DFT results

orthorhombic scandium tungsten nitride Sc2WN4 (space group Fddd, no. 70) / r2SCAN+D3(BJ) (remark: doubtful) / mean electronic dielectric constant ε_∞ 7.355 / mean long-wavelength refractive index 2.712
MgGa2SnN4 (space group Pmm2) / DFT-LDA / computed min. direct gap 0.627 eV
tetragonal Zn2AuCu intermetallic (space group P4/mmm, no. 123), lattice fixed to that of Pt2AuCu / r2SCAN meta-GGA / density of states within about 0.2 eV of the Fermi energy 0.265 states/eV per atom / average Fermi velocity 10.06 10⁵ m/s / ħω_p (directional average) 8.689 eV / free-carrier plasma energy in the ab plane 8.785 eV / Drude plasma energy ħω_p along the c axis 8.494 eV / ⟨ρλ⟩ (orientational average) 8.354 10⁻¹⁶ Ω m²
monoclinic Ta2Mo2CN (space group Pm, no. 6) / r2SCAN meta-GGA / ρ_calc 12.35 g cm⁻³ / average nearest-neighbor distance 2.124 angstrom / a-axis lattice constant 4.702 angstrom / unit-cell parameter b 3.095 angstrom / c 5.359 angstrom / lattice parameter β (conventional cell) 90.03 degrees
CoPtSe4 (space group P2/m) / r2SCAN meta-GGA (remark: doubtful: it includes the strain energy of another functional's geometry) / ΔH_f -0.4 eV atom⁻¹
triclinic Cs2Au2HfSe3S (space group P1, no. 1), lattice fixed to that of Cs2Ag2HfSe3S / r2SCAN meta-GGA / mean electronic dielectric constant ε_∞ 5.384 / mean long-wavelength refractive index 2.320
tetragonal In2ZnGeN4 (space group I-4, no. 82) / PET-OMAD-S (machine-learned potential) / min. optical phonon freq. at Γ (imag. as negative) 123.7 cm^-1
RbK2CuSe2 (space group I4/mmm) / HSE06 hybrid DFT / computed min. direct gap 2.613 eV / median photon energy of the optical transitions 6.344 eV
Mo2RuCu (space group P4mm) / DFT (PBEsol) / average volume per atom 14 A^3/atom
trigonal InGeSbI6 (space group P312, no. 149) / TASK / electron band mass 0.57 m_e
LiScAuAl (space group F-43m) / MS2 / average volume per atom 16 A^3/atom
orthorhombic SiTeS (space group I212121, no. 24) / DFT-LDA / average volume per atom 26 A^3/atom
BeO2 (space group Pa-3) / r2SCAN meta-GGA (remark: without LO-TO splitting) / maximum zone-center phonon frequency (no LO-TO splitting) 964 cm^-1
cubic VPt3 intermetallic (space group Pm-3m, no. 221), ε = +3% along [001], all other strain components zero / GAM / magnetization M 0.3 μB/atom; vs expt.: unstrained VPt3 (Cu3Au type, Pm-3m): saturation moment per atom = 0.0253 μB (atomically ordered)
tetragonal Au5Cu intermetallic (space group P4/mmm, no. 123) / HSE06 hybrid DFT (remark: doubtful: it includes the strain energy of another functional's geometry) / ΔH_f 0.0 eV atom⁻¹
orthorhombic W2IrRu intermetallic (space group Cmmm, no. 65) / PBEsol+DMFT / maximum PM-phase persistent d-shell moment 0.102 μB / highest instantaneous on-site magnetic moment of the d electrons 1.527 μB / quasiparticle mass enhancement 1.061
tetragonal iron cobalt palladium nitride FeCo2PdN (space group P4/mmm, no. 123) / DFT (PBEsol) / computed band gap E_g 0.0 eV
wurtzite GaP (space group P63mc, no. 186), biaxial ε_∥ = +1.5%, (10-10) plane / DFT (PBEsol) / E_strained − E_unstrained 5.112 meV atom⁻¹ / mean in-plane stress σ_∥ (positive = tensile) 2.661 GPa
HfSeH2 (space group I4mm) / r2SCAN meta-GGA / a-axis lattice constant 3.435 angstrom / c 8.649 angstrom / ρ_calc 8.447 g cm⁻³ / average nearest-neighbor distance 2.102 angstrom
rhombohedral lutetium indium sulfide LuInS2 (space group R3m, no. 160), lattice fixed to that of LuInSe2 / PET-OMAD-S (machine-learned potential) (remark: without LO-TO splitting) / maximum zone-center phonon frequency (no LO-TO splitting) 244 cm^-1
rhombohedral CdAl4As4Te (space group R3m, no. 160) / LAK / computed band gap E_g 1.3 eV
hexagonal Sc2Sn intermetallic (space group P63/mmc, no. 194), lattice fixed to that of Ti2Sn / HISS / density of states within about 0.2 eV of the Fermi energy 0.848 states/eV per atom
orthorhombic CuIrGeS4 (space group Imma, no. 74) / r2SCAN meta-GGA / min. optical phonon freq. at Γ (imag. as negative) 97.63 cm^-1 / directionally averaged lattice thermal conductivity κ_L at 300 K 12.73 W/m-K / orientation-averaged phonon thermal conductivity at 300 K for isotopically pure material 12.90 W/m-K
tetragonal Al4NPAs2 (space group I-4, no. 82) / DFT (PBEsol) / min. optical phonon freq. at Γ (imag. as negative) 115.8 cm^-1